tetragonal Li2PtH4 (space group I4/mmm, No. 139), neutral vacant Pt site (Va_Pt), 28-atom host supercell
functional: DFT-r2SCAN
theoretical max. energy gap near EF: 1.611 eV
theoretical electronic gap between occupied and empty levels: 1.611 eV